First-principles data

Task: estimate the r²SCAN result for In₈NiMg₂ [No. 123].
Answer: ratio of absorption cross-section to particle volume for a small sphere suspended in water at wavelengths of 400 to 700 nm 6.4 μm²/μm³ and ratio of absorption cross-section to particle volume for a small sphere suspended in water at wavelengths of 700 to 1350 nm 1.7 μm²/μm³

Task: estimate the r2SCAN+rVV10 result for C₂H₁₀N₂O₆P₂Zn₂ [No. 14].
Answer: n-type DOS effective mass 2.4 m_e, conduction-band effective DOS at 300 K 9.5e+19 cm⁻³, E_CB2 − E_CB1 0.20 eV, hole effective mass m_p* 4.4 m_e, effective hole mass for density of states calculations 4.3 m_e and valence-band effective DOS at 300 K 2.2e+20 cm⁻³

Task: estimate the r²SCAN result for Ti₄CrSe₈ [No. 12].
Answer: stiffness coefficient c44 48.1 GPa, stiffness coefficient c55 30.7 GPa, stiffness coefficient c66 31.1 GPa, stiffness coefficient c15 0.7 GPa, stiffness coefficient c25 -5.9 GPa and stiffness coefficient c35 5.2 GPa

Task: estimate the r2SCAN+U result for FeHgF₆ [No. 2].
Answer: energy above the ground-state hull 28 meV per atom, ρ 5.48 g/cm3 and energy of formation including the spin-orbit interaction -1.929 eV atom⁻¹